Simulation summary

Formula & Symmetry & Functional & Remark & θD^el [K] \\
\hline
MgTaRh₂ intermetallic & I4/mmm & PBEsol & - & 357.0 \\
Zr₅W intermetallic & C2/m & PBEsol & - & 266.4 \\
barium iridium boride (BaIr₂B₂) & Fddd & PBEsol & - & 332.9 \\
barium gold arsenide (Ba₂AuAs) & R3̄m & PET-OMat-S (machine-learned potential) & - & 147.1 \\
Mg3CdSTe3 & R3m & PBEsol & - & 192.6 \\
TiTaVRh intermetallic & F4̄3m & PBEsol & - & 349.6 \\
silver zinc aluminum telluride (AgZn₂AlTe₄) & I4̄2m & optPBE-vdW & - & 198.3 \\
B₃AlN₃As & Cm & HISS & - & 1091 \\
Hf4Zr2TiCrN4 & Imm2 & PET-OMat-S (machine-learned potential) & - & 414.8 \\
InGaAlBAs₂N₂ & P1 & PET-MAD-S 1.6 (machine-learned potential) & - & 374.1 \\
tantalum niobium telluride (TaNbTe₂) & P6̄2m & MACE-MPA-0 (machine-learned potential) & doubtful: it relaxed to a cell whose proportions differ from the given one's by over 8% & 285.2 \\
TaIr₂Cu intermetallic & I4/mmm & PBEsol & - & 347.1 \\
L11 silver antimony telluride & - & PBEsol & - & 189.8 \\
GaAl₆Sb₃As₄ & C2/m & r2SCAN & - & 305.8 \\
Ba₅Sb₂OSe & P4/mmm & PBEsol & - & 201.8 \\
Sr₄SbAs₃H₄ & Cm & SevenNet-0+D3(BJ) (machine-learned potential) & doubtful: it relaxed to a cell whose proportions differ from the given one's by over 8% & 212.8 \\